Formula, Space group, Theory, Remark, Maximum zone-center phonon frequency (no LO-TO splitting) [1/cm]
MgGeO2, "I4mm, No. 107", DFT (LDA), without LO-TO splitting, 638